DFT results

Experiment gives unstrained PbSe (NaCl type, Fm-3m) a zone-centre TO phonon of 44 cm⁻¹ (77 K). clausthalite (lead(II) selenide) (biaxially strained by -1.2% in the (110) plane) was studied in PET-OMAD-S (machine-learned potential) (remark: without LO-TO splitting), where its highest zone-center phonon frequency equals 65 cm-1. trigonal Tl$_{3}$Pd$_{2}$ (No. 164) (under biaxial strain of -2.4% in the (10$\bar{1}$0) plane, other dimensions fixed) was studied in HSE06 (remark: without LO-TO splitting), where its highest zone-center phonon frequency equals 172 cm-1.